Computed values

1. non-crystalline In–Ga–Zn oxide with [In]:[Ga]:[Zn] = 3:2:1, O atom (bonded to 2 In, 1 Ga and 1 Zn at 1.88 to 2.24 Å), defect-free, quenched sample 3: HSE06 on r2SCAN geometries (remark: such values missed their lab check; a learned potential made the glass) ¹⁷O quadrupolar coupling constant C_Q -2.76 MHz
2. amorphous Ga2O3 (a-Ga2O3), O atom (bonded to 3 Ga; 3.81 Å from the defect) at an O vacancy holding two H (charge +2; as one H on metal and a hydroxyl; the missing O was bonded to 3 Ga; nearest metals Ga at 1.8 Å, Ga at 1.9 Å, Ga at 2.3 Å, Ga at 3.0 Å and Ga at 3.7 Å): r2SCAN (remark: such values missed their lab check; a learned potential made the glass) ¹⁷O quadrupolar coupling constant C_Q 6.41 MHz, electric-field-gradient (EFG) asymmetry η 0.52
3. amorphous In-Ga-Zn oxide (In:Ga:Zn = 1:3:2), O atom (bonded to 1 In, 2 Ga and 1 Zn; to 1 In, 1 Ga and 1 Zn without the defect; 3.70 Å from the defect) at an O vacancy holding one H (charge -1; as H on metal; the missing O was bonded to 2 Ga and 2 Zn; nearest metals Ga at 1.8 Å, Zn at 2.2 Å, Ga at 2.4 Å, Zn at 3.3 Å and Ga at 3.6 Å): LAK on r2SCAN geometries (remark: such values missed their lab check; a learned potential made the glass; metals trap two of the electrons, and in HSE06 such forms are almost never as stable as charge +1) ¹⁷O quadrupolar coupling constant C_Q 3.05 MHz
4. amorphous In-Zn oxide (In:Zn = 2:1), O atom (bonded to 3 In; 1.93 Å from the defect) at interstitial H (charge -1; as a hydroxyl; nearest metals Zn at 2.4 Å, Zn at 2.5 Å, In at 2.7 Å, In at 2.8 Å and In at 3.0 Å): r2SCAN (remark: such values missed their lab check; a learned potential made the glass; metals trap two of the electrons, and in HSE06 such forms are almost never as stable as charge +1; includes a lasting rearrangement of the glass) ¹⁷O quadrupolar coupling constant C_Q 3.31 MHz, electric-field-gradient (EFG) asymmetry η 0.41
5. amorphous In-Ga oxide (In:Ga = 3:1), O atom (bonded to 3 In; 3.06 Å from the defect) at interstitial H (charge -1; as a hydroxyl; nearest metals Ga at 2.3 Å, In at 2.6 Å, In at 2.8 Å, Ga at 3.0 Å and In at 3.3 Å): HSE06 on r2SCAN geometries (remark: such values missed their lab check; a learned potential made the glass; the structure isn't a minimum in HSE06; it may ionize in a larger cell; metals trap two of the electrons, and in HSE06 such forms are almost never as stable as charge +1; includes a lasting rearrangement of the glass) ¹⁷O quadrupolar coupling constant C_Q 3.74 MHz
6. non-crystalline In–Ga–Zn oxide with [In]:[Ga]:[Zn] = 5:1:6, O atom (bonded to 2 In and 2 Zn; 3.13 Å from the defect) at interstitial H (charge +1; as a hydroxyl; nearest metals In at 2.6 Å, In at 2.7 Å, In at 2.7 Å, Zn at 2.9 Å and Ga at 2.9 Å): LAK on r2SCAN geometries (remark: such values missed their lab check; a learned potential made the glass; includes a lasting rearrangement of the glass; the sign means little, as η is near 1) ¹⁷O quadrupolar coupling constant C_Q -2.27 MHz
7. In-Ga-O in the amorphous phase (In:Ga at. ratio 2:1), O atom (bonded to 3 In and 1 Ga; 3.59 Å from the defect) at interstitial H (charge +1; as a hydroxyl; nearest metals In at 2.3 Å, Ga at 2.4 Å, Ga at 2.7 Å, In at 3.0 Å and In at 3.2 Å): r2SCAN (remark: such values missed their lab check; a learned potential made the glass) ¹⁷O quadrupolar coupling constant C_Q -2.22 MHz, electric-field-gradient (EFG) asymmetry η 0.50
8. Ga-Zn-O in the amorphous phase (Ga:Zn at. ratio 2:1), O atom (bonded to 1 Ga and 2 Zn; 2.75 Å from the defect) at an O vacancy holding two H (charge 0; as two H on metals; the missing O was bonded to 2 Ga and 1 Zn; nearest metals Ga at 2.0 Å, Zn at 2.0 Å, Ga at 2.3 Å, Ga at 3.2 Å and Ga at 3.2 Å): LAK on r2SCAN geometries (remark: such values missed their lab check; a learned potential made the glass) ¹⁷O quadrupolar coupling constant C_Q 4.39 MHz
9. amorphous In-Ga-Zn oxide (In:Ga:Zn = 1:4:1), O atom (bonded to 3 Ga; 3.87 Å from the defect) at interstitial H (charge -1; as a hydroxyl; nearest metals Ga at 2.3 Å, Ga at 2.5 Å, Ga at 2.5 Å, Ga at 2.6 Å and Ga at 2.7 Å): HSE06 on r2SCAN geometries (remark: such values missed their lab check; a learned potential made the glass; it may ionize in a larger cell; metals trap two of the electrons, and in HSE06 such forms are almost never as stable as charge +1) ¹⁷O quadrupolar coupling constant C_Q 5.54 MHz
10. In-Zn-O in the amorphous phase (In:Zn at. ratio 5:1), O atom (bonded to 4 In; 3.08 Å from the defect) at an O vacancy holding one H (charge +1; as H on metal; the missing O was bonded to 3 In and 1 Zn; nearest metals In at 1.8 Å, In at 2.0 Å, Zn at 2.2 Å, In at 2.4 Å and In at 3.4 Å): r2SCAN (remark: such values missed their lab check; a learned potential made the glass; includes a lasting rearrangement of the glass; the sign means little, as η is near 1) ¹⁷O quadrupolar coupling constant C_Q 1.90 MHz, electric-field-gradient (EFG) asymmetry η 0.94
11. In-Ga-O in the amorphous phase (In:Ga at. ratio 1:5), O atom (bonded to 1 In and 2 Ga; 2.95 Å from the defect) at an O vacancy holding one H (charge -1; as H on metal; the missing O was bonded to 3 Ga; nearest metals Ga at 1.8 Å, Ga at 1.8 Å, Ga at 2.0 Å, Ga at 3.3 Å and Ga at 3.6 Å): r2SCAN (remark: such values missed their lab check; a learned potential made the glass; metals trap two of the electrons, and in HSE06 such forms are almost never as stable as charge +1) ¹⁷O quadrupolar coupling constant C_Q 5.97 MHz, electric-field-gradient (EFG) asymmetry η 0.48
12. non-crystalline In–Ga–Zn oxide with [In]:[Ga]:[Zn] = 2:3:1, O atom (bonded to 3 In and 1 Zn; 3.35 Å from the defect) at an O vacancy (charge 0; the missing O was bonded to 2 In, 1 Ga and 1 Zn; nearest metals Zn at 1.4 Å, In at 1.8 Å, In at 2.3 Å, Ga at 2.7 Å and Ga at 3.8 Å): HSE06 on r2SCAN geometries (remark: such values missed their lab check; a learned potential made the glass) ¹⁷O quadrupolar coupling constant C_Q 1.46 MHz
13. Ga-Zn-O in the amorphous phase (Ga:Zn at. ratio 1:2), O atom (bonded to 2 Ga and 1 Zn at 1.84 to 1.98 Å), defect-free, quenched sample 5: HSE06 on r2SCAN geometries (remark: such values missed their lab check; a learned potential made the glass) ¹⁷O quadrupolar coupling constant C_Q 5.36 MHz
14. amorphous In-Zn oxide (In:Zn = 1:5), O atom (bonded to 4 Zn; 3.36 Å from the defect) at an O vacancy (charge +2; the missing O was bonded to 2 In and 2 Zn; nearest metals Zn at 2.0 Å, In at 2.4 Å, Zn at 2.6 Å, In at 2.9 Å and Zn at 3.3 Å): r2SCAN (remark: such values missed their lab check; a learned potential made the glass) ¹⁷O quadrupolar coupling constant C_Q 1.89 MHz, electric-field-gradient (EFG) asymmetry η 0.33
15. amorphous InGaZnO4 (cooled at 270 K/ps), O atom (bonded to 2 Ga; to 2 Ga and 1 Zn without the defect; 2.06 Å from the defect) at interstitial H (charge -1; as a hydroxyl; nearest metals Zn at 2.3 Å, Zn at 2.4 Å, In at 3.0 Å, Ga at 3.0 Å and In at 3.0 Å): HSE06 on r2SCAN geometries (remark: such values missed their lab check; a learned potential made the glass; metals trap two of the electrons, and in HSE06 such forms are almost never as stable as charge +1) ¹⁷O quadrupolar coupling constant C_Q -5.69 MHz
16. Ga-Zn-O in the amorphous phase (Ga:Zn at. ratio 5:1), O atom (bonded to 2 Ga and 1 Zn at 1.84 to 1.99 Å), defect-free, quenched sample 4: HSE06 on r2SCAN geometries (remark: such values missed their lab check; a learned potential made the glass) ¹⁷O quadrupolar coupling constant C_Q 6.30 MHz